{"compound": "alpha-quartz SiO₂", "space_group": "P3₂21, No. 154", "system": "complex of substitutional C on the Si site and a Cu interstitial defect, charge +2, spin 1/2, about C1 symmetry, nucleus: Cu with 3 O at 1.80 to 2.14 Å and 1 Si at 2.61 Å, part of the defect and with the most spin", "method": "PBEsol on HSE06 geometries", "remark": "not checked against measurements", "CQ(⁶³Cu) [MHz]": 39.5}
{"compound": "C", "space_group": "Fd3̄m, No. 227", "system": "substitutional Cu impurity, charge 0, spin 3/2, about Td symmetry, nucleus: Cu with 4 C at 1.79 Å, part of the defect and with the most spin", "method": "HSE06", "remark": "not checked against measurements", "CQ(⁶³Cu) [MHz]": 0.00}